DFT results

Compound, Space group, Functional, Remark, Excess enthalpy over a mechanical mixture of I4/mmm CsFe2P2 and I4/mmm CsFe2Sb2 [meV/atom]
Cs2Fe4Sb3P, Amm2, AM05, doubtful: it includes the strain energy of another functional's geometry, 41.53